crystal  space group  system  experiment  theory  remark  result
alumotantite (aluminum tantalate)  -  -  -  AM05  -  computed smallest valence-to-conduction band gap at the same k-point 3.308 eV
(11-20) ordered In0.25Ga0.25Al0.5P surface  P3m1  thickness t = 5.9 Å  -  SevenNet-0 (machine-learned potential)  -  E_surf 0.6 J/m²
(0 1 0) PdNiSi2 surface  Pmn21  thickness t = 5.4 Å  -  r²SCAN  -  work function φ 5.0 eV
Fe2Ni3  -  slab cut parallel to the (001) plane, thickness ≈ 13 Å, indexed as {110} in the underlying cubic cell  -  PBEsol  -  mean density of states in a window of roughly ±0.2 eV centred on EF 0.983 states/eV per atom; spin polarisation in the vicinity of the Fermi level -67.53 %; maximum spin magnetic moment on a single atom 2.730 μB
Cd4As2S  P3m1  -  -  PBE  -  computed band gap Eg 0.0 eV
CdTeMoO6  P-421m  sheet, 2 layers  bulk CdTeMoO6 (tetragonal, P-421m): band gap 3.59 eV  r²SCAN+D3(BJ)-ATM  -  computed band gap Eg 3.5 eV
ordered AlTa0.5Nb0.5N2O  P1  v_N (q = 0) (site 4 of 4), cell size N_atoms = 30  -  PBE  -  computed largest gap near EF 1.529 eV; computed HOMO-LUMO energy gap ΔEHL 0.458 eV
BiSbI6  R3  sheet, 2 layers  -  HSE06  -  electron affinity 3.8 eV
Si2CGe  P3m1  neutral Ge vacancy (site 1 of 3), 36-atom cell, from the pure elements  -  PBEsol  doubtful: it includes the strain energy of another functional's geometry  E_form 0.0 eV
gold(I) sulfate (Au2SO4)  Fddd  isolated sheet, thickness 1 layer  -  PBE+D3(BJ)  -  energy of cleavage 0.3 J/m²
Au2CdHfSn2  R3m  (11-20) surface, 6.9 Å film  -  revPBE  -  work function φ 4.1 eV
tantala (Ta2O5)  Pmmn  (0 1 0) face, thickness t = 19.5 Å  Ta2O5 (phase not stated): electron affinity 3.3 eV  AM05  -  electron affinity 4.5 eV